## YBiO3 (R3c), (10-10) surface
DFT-r2SCAN results
surface energy: 0.95 J/m2

## Fe3RhO6 (R3), (0001) surface
r2SCAN+U results
surface energy: 1.27 J/m2

## In3SnO6 (R3), (2-1-13) surface
DFT-r2SCAN results
surface energy: 0.42 J/m2

## MgY3LiAs4(0001) (R3m, #160)
r2SCAN+rVV10 results
surface energy: 1.02 J/m2

## TiNb2Cu (P4/nmm), (103) surface
DFT-r2SCAN results
surface energy: 2.16 J/m2

## GeSb2PTeI3(01-18) (R3m, #160)
r2SCAN+rVV10 results
surface energy: 0.31 J/m2

## ZnBe2Se3 (P3m1), (11-20) surface
DFT-r2SCAN results
surface energy: 0.42 J/m2

## CoFeB(301) (Fmmm, #69)
DFT-r2SCAN results
surface energy: 2.71 J/m2

## BeZr2Si2As2(112) (P-4m2, #115)
DFT-PBEsol results
surface energy: 1.57 J/m2

## GaRbSb4(102) (Pnma, #62)
r2SCAN+rVV10 results
remark: perhaps lowered by a distortion
surface energy: 0.57 J/m2

## Cs4BaP (P4/nmm), (100) surface
DFT-r2SCAN results
surface energy: 0.13 J/m2

## PbKSb(102) (Pnma, #62)
DFT-r2SCAN results
remark: may be polar
surface energy: 0.30 J/m2

## β-Sn(301) (I41/amd, #141)
DFT-r2SCAN results
remark: perhaps lowered by a distortion
surface energy: 0.49 J/m2
lab value: Sn (I41/amd): mean surface energy = 0.68 J/m² (at the melting point)

## Ti3ZrCa4Si4O20(110) (P-1, #2)
DFT-r2SCAN results
surface energy: 0.80 J/m2

## LiGe(11-2) (P2/m, #10)
DFT-r2SCAN results
surface energy: 0.48 J/m2

## PdO2 (Pbcn), (111) surface
r2SCAN+rVV10 results
surface energy: 1.72 J/m2

## TlYTe4 (P4/nmm), (001) surface
r2SCAN+rVV10 results
surface energy: 0.18 J/m2

## GeSiB38As38 (P1), (1-100) surface
DFT-r2SCAN results
remark: may be polar
surface energy: 1.58 J/m2

## Cs2Hf3Ge3WO16 (Cm), (001) surface
DFT-r2SCAN results
remark: may be polar
surface energy: 0.67 J/m2

## TiPbO3(210) (P4122, #91)
DFT-r2SCAN results
surface energy: 0.86 J/m2

## TiMg2O3(01-15) (R-3m, #166)
DFT-r2SCAN results
remark: may be polar
surface energy: 1.50 J/m2

## SnGa2BaO6(001) (C2/m, #12)
DFT-r2SCAN results
surface energy: 0.83 J/m2

## CsI2Cl5(01-1) (P-1, #2)
r2SCAN+rVV10 results
surface energy: 0.16 J/m2

## MoKOCl5(11-1) (C2/m, #12)
r2SCAN+rVV10 results
surface energy: 0.15 J/m2